Computed values

We ran GGA-PBEsol on Nb at the Ga position in chalcopyrite AgGaS2 (on 1 of 8 sublattice sites) and found that its net μ_spin per cell is 1.926 Bohr magnetons and its max. atomic spin moment m_s is 1.007 Bohr magnetons.

We ran HLE16 on Bi at the Po position in cubic O2Po (No. 225) (on 1 of 16 sublattice sites) and found that its net μ_spin per cell is 1 Bohr magnetons and its max. atomic spin moment m_s is 0.135 Bohr magnetons.

When a neutral missing Ge atom (site 1 of 2) in orthorhombic ordered Hf0.5Ti0.5GeO4 (No. 44) (calculated in a cell of 24 atoms) is calculated with GGA-PBEsol, the net μ_spin per cell is 3.942 Bohr magnetons and the max. atomic spin moment m_s is 0.549 Bohr magnetons.

We ran SOGGA on Pt at the Rh position in trigonal BaO6RhSb (No. 149) (on 1 of 6 sublattice sites) and found that its net μ_spin per cell is 11 Bohr magnetons and its max. atomic spin moment m_s is 1.076 Bohr magnetons.